{"formula": "Cs2KIrH6", "sg": "Fm-3m", "xc": "LMBJ", "theoretical band gap [eV]": 3.58}